Simulation summary

optB88-vdW run on VMoC [P3m1], (112̄0) facet, 5.9 Å thick finished: work function = 3.87 eV
r2SCAN run on LaIr2Ge2 [P4/nmm], (100) surface, 8.5 Å film finished: work function = 4.01 eV
rev-vdW-DF2 run on Hf₂VC₃ [I4/mmm], (110) facet, 4.5 Å thick finished: work function = 3.56 eV
r2SCAN run on Ni₃Ge [I4/mmm], (100) facet, 7.2 Å thick finished: work function = 4.82 eV